Formula & Space group & System & Theory & Remark & Energy of another magnetic state above this one (with parallel moments) [eV] \\
\hline
ruthenium (Ru) & P6$_{3}$/mmc, #194 & Mn–Mn solute pair (both atoms on Ru lattice sites), separated by 2.71 Å in a supercell with 96 lattice sites, nominal site-to-site distance 2.71 Å, 4 host atoms adjacent to both, local moments oppositely aligned & r2SCAN & not checked against measurements; the functionals find different magnetic states; this functional magnetizes the host in some of these cells, perhaps spuriously & 0.098 \\